| Formula | Space group | Functional | D(E) averaged from about 0.4 eV below to about 0.4 eV above EF [states/eV per atom] |
|---|---|---|---|
| tetragonal Nb-Mo-Ni compound Nb2MoNi | P4/mmm, tetragonal | r2SCAN | 0.905 |